Relaxed structures from a DFT study of a recoiling Ga atom in GaP (F-43m); bonded to 4 P, 144-atom cell at 0 K, 46° from pointing at a bonded neighbour, on a line that passes 1.1 Å from the P atom 4.4 Å ahead

They can include metastable forms, forms that only their symmetry keeps from distorting, and reference structures, such as a clean host or a free molecule. Many lattices were held, and may come from another functional. Learned potentials proposed many of the starting structures, and made any amorphous part.

A supercell after a recoil (72 Ga and 72 P atoms), relaxed in r2SCAN:
144
Lattice="10.9336 -8.2002 -8.2002 10.9336 -8.2002 8.2002 -10.9336 -8.2002 8.2002" pbc="T T T"
P 9.427 -9.536 -6.757
Ga 10.792 -10.939 -5.445
Ga 8.063 -8.169 -5.383
P 9.328 -12.323 -4.064
P 14.899 -12.281 -4.021
P 12.127 -9.577 -4.027
P 6.685 -9.525 -4.009
Ga 10.79 -13.705 -2.682
Ga 13.519 -10.924 -2.663
Ga 10.79 -8.181 -2.659
Ga 5.313 -13.603 -2.642
Ga 16.264 -13.646 -2.649
Ga 8.018 -10.9 -2.639
Ga 5.305 -8.166 -2.64
P 3.969 -15.007 -1.297
P 9.427 -15.018 -1.279
P 14.912 -15.016 -1.267
P 6.683 -12.271 -1.266
P 12.126 -12.288 -1.317
P 9.426 -9.557 -1.296
P 3.941 -9.537 -1.278
P 6.684 -6.811 -1.284
P 3.961 -4.071 -1.293
Ga 5.342 -16.362 0.08
Ga 10.798 -16.397 0.086
Ga 16.274 -16.38 0.097
Ga 21.73 -16.373 0.062
Ga 13.499 -13.665 0.066
Ga 2.592 -13.638 0.072
Ga 8.064 -13.643 0.088
Ga 5.303 -10.901 0.092
Ga 10.792 -10.918 0.08
Ga 2.56 -8.169 0.091
Ga 8.047 -8.188 0.073
Ga 5.316 -5.442 0.082
Ga 2.62 -2.684 0.078
P 9.421 -17.751 1.448
P 3.98 -17.725 1.443
P 1.218 -15.009 1.434
P 12.153 -15.025 1.45
P 14.862 -12.3 1.435
P 6.685 -9.546 1.448
P 12.158 -9.546 1.445
P 3.954 -6.813 1.448
P 1.269 -4.055 1.422
P 14.902 -17.756 1.454
P 6.704 -15.008 1.451
P 17.634 -15.008 1.453
P -1.504 -12.275 1.452
P 3.956 -12.285 1.451
P 9.43 -12.279 1.45
P 1.218 -9.539 1.476
Ga -1.521 -6.804 1.457
Ga 5.331 -19.108 2.814
Ga 10.787 -19.116 2.819
Ga 2.564 -16.394 2.793
Ga 8.066 -16.378 2.823
Ga 13.525 -16.387 2.825
Ga 5.317 -13.655 2.813
Ga -0.134 -13.639 2.817
Ga 10.799 -13.644 2.821
Ga 16.249 -13.647 2.808
Ga -2.877 -10.908 2.815
Ga 2.586 -10.911 2.812
Ga 8.05 -10.916 2.812
Ga 13.54 -10.902 2.808
Ga -0.166 -8.154 2.849
Ga 5.317 -8.18 2.817
Ga 10.784 -8.174 2.804
P -2.892 -5.433 2.825
Ga 2.591 -5.443 2.815
Ga 16.245 -19.1 2.859
P -4.201 -6.719 4.138
P 9.419 -20.488 4.174
P 14.867 -20.471 4.191
P 6.695 -17.747 4.181
P 12.143 -17.739 4.187
P -1.505 -15.009 4.183
P 3.927 -15.025 4.159
P 9.43 -15.009 4.187
P 14.887 -15.008 4.178
P -4.246 -12.282 4.174
P 1.236 -12.282 4.196
P 6.687 -12.288 4.178
P 12.17 -12.265 4.176
P -1.485 -9.586 4.202
P 3.962 -9.553 4.188
P 9.416 -9.533 4.162
P 1.269 -6.837 4.202
P 6.688 -6.821 4.186
Ga 10.788 -21.842 5.546
Ga 5.295 -16.383 5.518
Ga -2.884 -13.648 5.547
Ga -5.603 -10.911 5.54
Ga 5.33 -10.919 5.548
Ga 10.79 -10.888 5.519
Ga -2.822 -8.183 5.524
Ga 8.07 -19.109 5.552
Ga 13.5 -19.099 5.562
Ga 10.785 -16.37 5.577
Ga 2.605 -13.652 5.559
Ga 8.056 -13.647 5.552
Ga 13.518 -13.648 5.553
Ga -0.146 -10.94 5.574
Ga 2.619 -8.181 5.573
Ga 8.055 -8.192 5.556
P 9.419 -23.213 6.91
P 6.694 -20.48 6.913
P 12.144 -20.473 6.922
P 3.949 -17.758 6.904
P 9.403 -17.738 6.923
P 1.222 -15.017 6.914
P 6.665 -15.039 6.871
P 12.15 -14.985 6.923
P -1.516 -12.297 6.93
P 3.985 -12.284 6.943
P 9.449 -12.259 6.873
P 1.234 -9.557 6.92
P 6.693 -9.574 6.943
P -4.24 -9.517 6.888
P 12.166 -9.54 6.903
Ga 8.064 -21.839 8.283
Ga 5.299 -19.141 8.28
Ga 10.784 -19.085 8.293
Ga 2.587 -16.391 8.268
Ga 8.021 -16.356 8.3
Ga -0.149 -13.656 8.287
Ga 5.35 -13.7 8.278
Ga 10.767 -13.61 8.307
Ga -2.877 -10.904 8.27
Ga 2.595 -10.92 8.29
Ga 8.114 -10.935 8.276
P 6.669 -17.788 9.622
P -1.517 -15.022 9.638
P 3.949 -15.015 9.643
P -4.245 -12.275 9.641
P 1.221 -12.284 9.65
P 6.733 -12.32 9.742
Ga 5.347 -16.382 10.957
Ga -2.881 -13.653 11.01
Ga 2.582 -13.649 11.015
P 3.986 -17.717 12.376
P 1.22 -15.013 12.379
Ga 2.595 -16.372 13.741

A supercell after a recoil (72 Ga and 72 P atoms), relaxed in r2SCAN:
144
Lattice="10.9336 -8.2002 -8.2002 10.9336 -8.2002 8.2002 -10.9336 -8.2002 8.2002" pbc="T T T"
P 9.425 -9.56 -6.767
Ga 10.713 -10.969 -5.351
Ga 8.071 -8.199 -5.396
P 14.894 -12.265 -4.014
P 6.703 -9.559 -4.028
P 12.142 -9.564 -4.033
Ga 10.713 -13.606 -2.718
Ga 16.259 -13.645 -2.661
Ga 8.111 -10.945 -2.695
Ga 13.515 -10.904 -2.653
Ga 5.357 -8.169 -2.692
Ga 10.804 -8.193 -2.649
P 3.979 -15.012 -1.318
P 9.426 -15.02 -1.306
P 14.89 -15.011 -1.302
P 6.704 -12.28 -1.31
P 12.141 -12.286 -1.315
P 3.986 -9.54 -1.288
P 9.427 -9.545 -1.293
P 6.698 -6.813 -1.29
P 3.946 -4.08 -1.284
Ga 5.318 -16.391 0.057
Ga 10.797 -16.37 0.054
Ga 16.252 -16.391 0.061
Ga 21.73 -16.4 0.085
Ga 2.627 -13.675 0.081
Ga 8.066 -13.65 0.054
Ga 13.523 -13.636 0.053
Ga 5.358 -10.944 0.078
Ga 10.804 -10.903 0.058
Ga 8.07 -8.184 0.071
Ga 5.361 -5.409 0.061
Ga 2.566 -2.725 0.09
Ga -0.255 -11.054 0.197
Ga 2.718 -8.057 0.2
P 3.954 -17.753 1.438
P 14.91 -17.763 1.44
P 9.441 -17.74 1.434
P 1.235 -15.022 1.44
P 6.679 -15.012 1.418
P 12.167 -15.011 1.429
P 17.615 -15.036 1.443
P 3.97 -12.287 1.44
P 9.425 -12.264 1.419
P 14.896 -12.278 1.429
P 1.214 -9.54 1.448
P 6.697 -9.544 1.439
P 12.174 -9.546 1.436
P 1.19 -4.087 1.445
P -1.59 -12.37 1.532
P 4.039 -6.719 1.53
P -1.654 -6.715 1.558
Ga 5.324 -19.11 2.808
Ga 10.788 -19.137 2.783
Ga 2.591 -16.397 2.818
Ga 8.028 -16.392 2.765
Ga 13.559 -16.368 2.779
Ga -0.117 -13.686 2.846
Ga 5.331 -13.658 2.813
Ga 10.816 -13.604 2.764
Ga 16.265 -13.641 2.794
Ga -2.906 -10.886 2.846
Ga 2.606 -10.927 2.808
Ga 8.065 -10.913 2.807
Ga 13.549 -10.901 2.806
Ga 5.358 -8.191 2.84
Ga 10.8 -8.189 2.802
Ga -0.235 -8.103 2.768
Ga 2.551 -5.407 2.846
P 9.338 -14.915 4.08
P -4.084 -6.738 4.085
P -1.64 -4.16 4.092
P 9.434 -20.493 4.164
P 6.699 -17.745 4.175
P 12.165 -17.744 4.151
P -1.506 -15.031 4.189
P 3.964 -15.023 4.178
P 14.899 -15.009 4.168
P -4.255 -12.284 4.189
P 1.24 -12.284 4.181
P 6.677 -12.262 4.169
P 12.17 -12.273 4.171
P 9.435 -9.551 4.173
P -1.499 -9.543 4.178
P 3.947 -9.536 4.172
P 1.193 -6.809 4.168
P 6.712 -6.808 4.186
Ga 13.669 -19.234 5.422
Ga 10.665 -16.252 5.396
Ga 10.789 -21.874 5.518
Ga 8.062 -19.135 5.521
Ga -2.867 -13.645 5.54
Ga 13.533 -13.646 5.532
Ga -0.136 -10.907 5.534
Ga 5.315 -10.9 5.546
Ga 10.794 -10.921 5.55
Ga -2.911 -8.152 5.506
Ga 2.571 -8.161 5.528
Ga 8.07 -8.187 5.544
Ga -5.493 -5.527 5.493
Ga 5.339 -16.372 5.554
Ga 2.616 -13.648 5.556
Ga 8.025 -13.604 5.569
Ga -5.617 -10.907 5.55
P 9.44 -23.222 6.912
P 6.698 -20.48 6.908
P 12.167 -20.504 6.907
P 9.43 -17.752 6.903
P 3.967 -17.746 6.906
Ga 12.143 -17.73 6.904
P 1.241 -15.017 6.911
P 6.706 -15.016 6.92
P 12.138 -15.008 6.921
P -1.498 -12.28 6.904
P 3.988 -12.288 6.923
P 9.429 -12.275 6.917
P -4.235 -9.552 6.907
P 1.234 -9.547 6.904
P 6.697 -9.541 6.898
P 12.166 -9.548 6.904
Ga 8.03 -21.888 8.261
Ga 5.336 -19.101 8.279
Ga 2.623 -16.372 8.284
Ga 8.108 -16.316 8.338
Ga -0.134 -13.651 8.268
Ga 5.415 -13.593 8.336
Ga -2.861 -10.905 8.266
Ga 2.61 -10.916 8.265
Ga 8.01 -10.943 8.304
Ga 10.681 -13.684 8.367
P 6.705 -17.738 9.634
P -1.5 -15.017 9.638
P 4.01 -15.018 9.634
P -4.22 -12.262 9.646
P 1.242 -12.288 9.634
P 6.852 -12.366 9.726
Ga 5.438 -10.951 10.918
Ga -2.87 -13.657 10.996
Ga 2.614 -13.68 10.975
Ga 5.412 -16.321 11.052
P 4.073 -12.359 12.29
P 3.987 -17.733 12.363
P 1.242 -15.023 12.365
Ga 2.611 -16.39 13.735
